Calculated properties

crystal, space group, theory, remark, result
Au2Bi2Sn, No. 11, PET-OMAD-S (machine-learned potential), -, shear modulus (Hill average) 6.36 GPa; Young's modulus (Hill average) 18.38 GPa; Poisson's ratio (Hill average) 0.445; longitudinal speed of sound in a polycrystal 2.309 km/s; transverse speed of sound in a polycrystal 0.727 km/s; elastic Debye temperature 83.56 K
Co3Ir5, No. 123, SevenNet-l3i5 (machine-learned potential), -, shear modulus (Hill average) 120.3 GPa; Young's modulus (Hill average) 314.5 GPa; elastic constant C11 453.7 GPa; elastic constant C12 117.6 GPa; elastic constant C13 245.0 GPa; elastic constant C33 327.9 GPa
Li8SF6, R-3, PET-MAD-S 1.6 (machine-learned potential), -, shear modulus (Hill average) 22.82 GPa; Young's modulus (Hill average) 59.22 GPa; elastic constant C11 96.84 GPa; elastic constant C12 41.49 GPa; elastic constant C13 25.86 GPa; elastic constant C33 69.14 GPa
YAg2Si2, I4/mmm, PET-OMat-S (machine-learned potential), -, shear modulus (Hill average) 48.57 GPa; Young's modulus (Hill average) 125.0 GPa; elastic constant C11 150.1 GPa; elastic constant C12 64.41 GPa; elastic constant C13 72.30 GPa; elastic constant C33 163.0 GPa
Ag3Te4V, No. 215, PET-OMat-S (machine-learned potential), -, shear modulus (Hill average) 12.81 GPa; Young's modulus (Hill average) 31.08 GPa; elastic constant C11 30.46 GPa; elastic constant C12 11.83 GPa; elastic constant C44 15.86 GPa; Poisson's ratio (Hill average) 0.213
CdHgSe2Te2Zn2, No. 8, PET-OMat-S (machine-learned potential), -, shear modulus (Hill average) 17.67 GPa; Young's modulus (Hill average) 46.48 GPa; highest zone-centre vibration of the computed cell 193.8 cm⁻¹; energy of mixing from CdHgZn2Te4 and CdHgZn2Se4 in the Cm structure 9.317 meV/atom; Poisson's ratio (Hill average) 0.315; longitudinal speed of sound in a polycrystal 3.317 km/s
S3SnSr2, No. 15, PET-OMAD-S (machine-learned potential), -, shear modulus (Hill average) 27.17 GPa; Young's modulus (Hill average) 68.81 GPa; Poisson's ratio (Hill average) 0.266; longitudinal speed of sound in a polycrystal 4.532 km/s; transverse speed of sound in a polycrystal 2.557 km/s; elastic Debye temperature 285.9 K
GaNbO4, No. 216, PBEsol, -, shear modulus (Hill average) 16.96 GPa; Young's modulus (Hill average) 47.93 GPa; elastic constant C11 105.6 GPa; elastic constant C12 84.41 GPa; elastic constant C44 23.28 GPa
Cd4SeO3, P-43m, PET-OMat-S (machine-learned potential), -, shear modulus (Hill average) 15.18 GPa; Young's modulus (Hill average) 42.65 GPa; highest zone-centre vibration of the computed cell 385.4 cm⁻¹; energy of mixing from CdSe and CdO in the F-43m structure 76.50 meV/atom; Poisson's ratio (Hill average) 0.405; longitudinal speed of sound in a polycrystal 3.946 km/s
Ga2InP3, No. 44, PBEsol, -, shear modulus (Hill average) 44.63 GPa; Young's modulus (Hill average) 112.4 GPa; Poisson's ratio (Hill average) 0.260; Vickers hardness (empirical estimate) 6.739 GPa; longitudinal speed of sound in a polycrystal 5.575 km/s
Ba2MgCdAu4Zn4, C2/m, PET-OMat-S (machine-learned potential), -, shear modulus (Hill average) 18.96 GPa; Young's modulus (Hill average) 50.95 GPa; Poisson's ratio (Hill average) 0.344; longitudinal speed of sound in a polycrystal 3.036 km/s; transverse speed of sound in a polycrystal 1.481 km/s; elastic Debye temperature 173.2 K
GaMgYZn, No. 216, PBEsol, -, shear modulus (Hill average) 37.47 GPa; Young's modulus (Hill average) 94.19 GPa; elastic constant C11 105.6 GPa; elastic constant C12 44.04 GPa; elastic constant C44 42.72 GPa; Poisson's ratio (Hill average) 0.257
AgBi2CuO4, No. 12, PBEsol0, -, shear modulus (Hill average) 20.12 GPa; Young's modulus (Hill average) 53.86 GPa; highest zone-centre vibration of the computed cell 669.9 cm⁻¹; energy of mixing from CuBiO2 and AgBiO2 in the C2/m structure -2.558 meV/atom; Poisson's ratio (Hill average) 0.338; longitudinal speed of sound in a polycrystal 3.221 km/s
HfK2SnTe4, No. 10, SevenNet-l3i5 (machine-learned potential), -, shear modulus (Hill average) 11.41 GPa; Young's modulus (Hill average) 28.82 GPa; highest zone-centre vibration of the computed cell 132.5 cm⁻¹; Poisson's ratio (Hill average) 0.263; longitudinal speed of sound in a polycrystal 2.606 km/s; transverse speed of sound in a polycrystal 1.479 km/s
Cu2RuZr, No. 123, PET-OMat-S (machine-learned potential), -, shear modulus (Hill average) 74.51 GPa; Young's modulus (Hill average) 194.8 GPa; elastic constant C11 245.7 GPa; elastic constant C12 152.2 GPa; elastic constant C13 125.1 GPa; elastic constant C33 227.6 GPa
AlGeNa, No. 216, PBEsol, -, shear modulus (Hill average) 33.90 GPa; Young's modulus (Hill average) 82.37 GPa; elastic constant C11 105.5 GPa; elastic constant C12 19.46 GPa; elastic constant C44 28.91 GPa
CuGeTa, No. 139, PET-OMat-S (machine-learned potential), -, shear modulus (Hill average) 78.16 GPa; Young's modulus (Hill average) 203.4 GPa; elastic constant C11 271.3 GPa; elastic constant C12 128.7 GPa; elastic constant C13 120.2 GPa; elastic constant C33 256.2 GPa
KO4Sr2Tl3, No. 8, MACE-MPA-0+D3(BJ) (machine-learned potential), -, shear modulus (Hill average) 14.27 GPa; Young's modulus (Hill average) 37.66 GPa; highest zone-centre vibration of the computed cell 392.0 cm⁻¹; energy of mixing from SrTl2O2 and SrK2O2 in the R-3m structure -75.33 meV/atom; Poisson's ratio (Hill average) 0.320; longitudinal speed of sound in a polycrystal 2.769 km/s
Ba2AgN, R3m, PBEsol, -, shear modulus (Hill average) 13.38 GPa; Young's modulus (Hill average) 35.48 GPa; elastic constant C11 45.68 GPa; elastic constant C12 29.46 GPa; elastic constant C13 22.09 GPa
VCu5, Cmmm, MACE-MPA-0 (machine-learned potential), not the ground state, shear modulus (Hill average) 49.46 GPa; Young's modulus (Hill average) 131.4 GPa; Poisson's ratio (Hill average) 0.329; longitudinal speed of sound in a polycrystal 4.879 km/s; transverse speed of sound in a polycrystal 2.464 km/s; elastic Debye temperature 354.1 K
AlGaNP, P1, PET-MAD-S 1.6+D3(BJ) (machine-learned potential), -, shear modulus (Hill average) 67.73 GPa; Young's modulus (Hill average) 170.9 GPa; highest zone-centre vibration of the computed cell 694.9 cm⁻¹; Poisson's ratio (Hill average) 0.261; Vickers hardness (empirical estimate) 10.23 GPa; longitudinal speed of sound in a polycrystal 7.302 km/s
AlC2InNb4, No. 187, MACE-MPA-0 (machine-learned potential), -, shear modulus (Hill average) 84.29 GPa; Young's modulus (Hill average) 214.2 GPa; elastic constant C11 266.4 GPa; elastic constant C12 103.5 GPa; elastic constant C13 98.56 GPa; elastic constant C33 266.3 GPa
InPSi, No. 160, MACE-MPA-0 (machine-learned potential), -, shear modulus (Hill average) 28.48 GPa; Young's modulus (Hill average) 74.84 GPa; elastic constant C11 105.5 GPa; elastic constant C12 52.08 GPa; elastic constant C13 39.83 GPa; elastic constant C33 129.3 GPa
Y3LuB4, Cm, PET-OMAD-S (machine-learned potential), -, shear modulus (Hill average) 51.95 GPa; Young's modulus (Hill average) 126.2 GPa; highest zone-centre vibration of the computed cell 914.1 cm⁻¹; energy of mixing from YB and LuB in the Cmcm structure 26.16 meV/atom; Poisson's ratio (Hill average) 0.215; longitudinal speed of sound in a polycrystal 4.945 km/s